DFT results

α-Al2O3(1-102) covered by 4.1 terminal OH and 4.1 bridging OH groups per nm², etch step *Al + *OH + HF(g) → *Al-F + H2O(g) (HF turning OH into H2O), 1.22 nm² surface cell; HSE06-D3(BJ)//r2SCAN+rVV10; computed gap of the thin slab with its surface states (before the step) 6.15 eV; highest occupied level of the slab (before the step, relative to vacuum) -7.38 eV; lowest unoccupied level of the slab (before the step, relative to vacuum) -1.23 eV; computed gap of the thin slab with its surface states (after the step, with any gaseous product gone) 6.04 eV; highest occupied level of the slab (after the step, with any gaseous product gone, relative to vacuum) -7.63 eV; lowest unoccupied level of the slab (after the step, with any gaseous product gone, relative to vacuum) -1.59 eV
Ta transport along the (11-21)/[1-100] symmetric tilt grain boundary in hexagonal close-packed Ru; r2SCAN (remark: this method missed its lab check); segregation energy from its most stable site in bulk Ru (negative if bound) -0.34 eV
rutile tin(IV) oxide [P42/mnm, tetragonal], arsenic-for-oxygen substitution (As_O), charge state +5, As relaxed off-center, resembling an interstitial–vacancy pair; r2SCAN (remark: its structure depends on the supercell's size); distance from As to Sn (the 3rd nearest Sn among the neighbors of As and of its starting site) 3.48 Å; stretching force constant between As and Sn (the 3rd nearest Sn among the neighbors of As and of its starting site) 2.2 eV/Å²; distance from As to O (the 4th nearest O among the neighbors of As and of its starting site) 3.64 Å; stretching force constant between As and O (the 4th nearest O among the neighbors of As and of its starting site) -0.3 eV/Å²
sinoite (disilicon dinitride oxide), scandium-for-silicon substitution (Sc_Si), lowest formation energy configuration for each q; DD-r2SCAN (remark: not checked against measurements); transition level above valence band (0/-1) 1.77 eV; pressure coefficient of the transition level's height above the valence band (0/-1) 17 meV/GPa; pressure coefficient of the transition level's depth below the conduction band (0/-1) 46 meV/GPa
bare TiC(100) surface, etch step CCl4(g) → CCl3 (on 2 Ti) + Cl (on 1 Ti), where the CCl3 is held only through its Cl, with no bond from its C to the surface (CCl4 breaking its C-Cl bond), 1.21 nm² surface cell; rev-vdW-DF2//r2SCAN+rVV10 (remark: not checked against measurements); adsorption energy before reaction (negative if bound) -0.63 eV; reaction energy (from the separated reactants to the product) -0.30 eV; energy of the same dissociation (from the separated reactants to its lowest product found, which may be bonded otherwise than in the equation) -0.83 eV
Ge(100)-(2×1) surface with every surface dimer terminated by one Cl per atom, etch step (*Ge)2GeCl2 → the surface without it + GeCl2(g) (GeCl2 leaving; once the site has reacted with 1 HCl), 1.28 nm² surface cell; RPBE//r2SCAN+rVV10 (remark: r2SCAN+rVV10 missed its lab check on barriers; a lower path may exist; includes the strain of a crowded layer); activation barrier 0.89 eV; reverse barrier (from the adsorbed products) 0.84 eV
the reaction SiH3CH3* → CH3* + SiH3* on Si-terminated Mo3Si(110) precovered with 7.4 Br per nm², 1.35 nm² cell; rev-vdW-DF2; C-Si distance in the transition state (breaking bond) 2.26 Å; magnitude of the transition state's imaginary frequency (rigid slab) 146 cm-1; net Bader charge on the adsorbate in the transition state -0.48 e; zero-point correction to the forward barrier -0.03 eV
clean InAs(111)B-2×2, reaction SiH4(g) → SiH3* + H* (dissociative adsorption) at two atoms of one trimer (bare As and bare As), 1.92 nm² cell; transition-state theory on RPBE//r2SCAN+rVV10 (remark: r2SCAN+rVV10 missed its lab check on barriers); log10 of the rate of crossing the barrier in s⁻¹ (from the gas at 1 Torr, per free site, 400 °C) -10.9; log10 of the rate of crossing the barrier in s⁻¹ (from the gas at 1 Torr, per free site, 550 °C) -8.2; log10 of the rate of crossing the barrier in s⁻¹ (from the gas at 1 Torr, per free site, 700 °C) -6.4
ordered Ga0.875Al0.125As [F-43m, cubic], beryllium-for-aluminum substitution (Be_Al), ordered alloy; HSE06 (remark: not checked against measurements); highest stable charge 0.00 e; lowest stable charge -1 e
carbon diffusion in bulk face-centered cubic copper; PBEsol (remark: the same calculation in r2SCAN missed its lab check); activation energy including any defect formation 1.20 eV
clean (110)-oriented tungsten surface, one impact of a neutral 25 eV Kr atom, snapshot at peak force on a projectile launched straight down at a 0 K slab, toward a spot 0.1 Å from the highest W atom, on a line 0.10 Å from a top W and 1.48 Å from another W 2.1 Å below the top; r2SCAN+rVV10 on r2SCAN geometries (remark: not checked against measurements; one trajectory, not a mean); potential energy (relative to the slab at rest and the projectile far away) 18.36 eV
Ti4 cluster adsorbed on monolayer MoS2, putative global minimum, unreacted with the surface; r2SCAN+rVV10 (remark: this method missed its lab check; the intact adatom is only metastable; rests on an intact structure that is metastable against reacting with the surface); binding energy per atom against isolated adatoms (positive if bound) 1.04 eV; energy to detach one atom as an isolated adatom 0.83 eV